* BCl$_{3}$* on Mo(321): RPBE//rev-vdW-DF2 (remark: the same calculation in rev-vdW-DF2 missed its lab check on binding energies; some starts fell apart, so it may be short-lived) adsorption Gibbs free energy ΔG$_{ads}$(T, p) at T = 200 °C and p = 10 Pa, harmonic approximation -0.07 eV, adsorption Gibbs free energy ΔG$_{ads}$(T, p) at T = 300 °C and p = 10 Pa, harmonic approximation 0.17 eV, adsorption Gibbs free energy ΔG$_{ads}$(T, p) at T = 400 °C and p = 10 Pa, harmonic approximation 0.41 eV
* c-CH$_{2}$CH$_{2}$CH$_{2}$CH$_{2}$CH$_{2}$CH$_{2}$/Ru(0001): rev-vdW-DF2 (remark: this method missed its lab check on binding energies) adsorption Gibbs free energy ΔG$_{ads}$(T, p) at T = 200 °C and p = 10 Pa, harmonic approximation 0.35 eV, adsorption Gibbs free energy ΔG$_{ads}$(T, p) at T = 300 °C and p = 10 Pa, harmonic approximation 0.58 eV, adsorption Gibbs free energy ΔG$_{ads}$(T, p) at T = 400 °C and p = 10 Pa, harmonic approximation 0.81 eV
* BHF$_{2}$* on Ir(211): optB88-vdW//rev-vdW-DF2 (remark: the same calculation in rev-vdW-DF2 missed its lab check on binding energies; some starts fell apart, so it may be short-lived) adsorption Gibbs free energy ΔG$_{ads}$(T, p) at T = 200 °C and p = 10 Pa, harmonic approximation 0.75 eV, adsorption Gibbs free energy ΔG$_{ads}$(T, p) at T = 300 °C and p = 10 Pa, harmonic approximation 0.95 eV, adsorption Gibbs free energy ΔG$_{ads}$(T, p) at T = 400 °C and p = 10 Pa, harmonic approximation 1.15 eV
* MoI$_{4}$ adsorbed on the Si-terminated (112) surface of tetragonal MoSi$_{2}$: RPBE//rev-vdW-DF2 (remark: the same calculation in rev-vdW-DF2 missed its lab check on binding energies; some starts fell apart, so it may be short-lived) adsorption Gibbs free energy ΔG$_{ads}$(T, p) at T = 200 °C and p = 10 Pa, harmonic approximation -0.20 eV, adsorption Gibbs free energy ΔG$_{ads}$(T, p) at T = 300 °C and p = 10 Pa, harmonic approximation 0.10 eV, adsorption Gibbs free energy ΔG$_{ads}$(T, p) at T = 400 °C and p = 10 Pa, harmonic approximation 0.39 eV
* cyclo[C(CH2)CHCHCHCH] adsorbed on Sc/Si-terminated ScSi(010) (axes c < a < b): rev-vdW-DF2 (remark: this method missed its lab check on binding energies) adsorption Gibbs free energy ΔG$_{ads}$(T, p) at T = 200 °C and p = 10 Pa, harmonic approximation -1.81 eV, adsorption Gibbs free energy ΔG$_{ads}$(T, p) at T = 300 °C and p = 10 Pa, harmonic approximation -1.54 eV, adsorption Gibbs free energy ΔG$_{ads}$(T, p) at T = 400 °C and p = 10 Pa, harmonic approximation -1.27 eV
* HI adsorbed on the Al-terminated θ-CuAl$_{2}$(001) surface: optB88-vdW//rev-vdW-DF2 (remark: the same calculation in rev-vdW-DF2 missed its lab check on binding energies; some starts fell apart, so it may be short-lived) adsorption Gibbs free energy ΔG$_{ads}$(T, p) at T = 200 °C and p = 10 Pa, harmonic approximation 0.68 eV, adsorption Gibbs free energy ΔG$_{ads}$(T, p) at T = 300 °C and p = 10 Pa, harmonic approximation 0.89 eV, adsorption Gibbs free energy ΔG$_{ads}$(T, p) at T = 400 °C and p = 10 Pa, harmonic approximation 1.10 eV
* TiI4* on Si-terminated C54-TiSi2(111): rev-vdW-DF2 (remark: this method missed its lab check on binding energies; some starts fell apart, so it may be short-lived) adsorption Gibbs free energy ΔG$_{ads}$(T, p) at T = 200 °C and p = 10 Pa, harmonic approximation -0.13 eV, adsorption Gibbs free energy ΔG$_{ads}$(T, p) at T = 300 °C and p = 10 Pa, harmonic approximation 0.14 eV, adsorption Gibbs free energy ΔG$_{ads}$(T, p) at T = 400 °C and p = 10 Pa, harmonic approximation 0.41 eV
* adsorbed CH$_{3}$NC(CH$_{3}$)NCH$_{2}$ on Al/Rh-terminated RhAl(110): RPBE//rev-vdW-DF2 (remark: the same calculation in rev-vdW-DF2 missed its lab check on binding energies) adsorption Gibbs free energy ΔG$_{ads}$(T, p) at T = 200 °C and p = 10 Pa, harmonic approximation 0.37 eV, adsorption Gibbs free energy ΔG$_{ads}$(T, p) at T = 300 °C and p = 10 Pa, harmonic approximation 0.67 eV, adsorption Gibbs free energy ΔG$_{ads}$(T, p) at T = 400 °C and p = 10 Pa, harmonic approximation 0.97 eV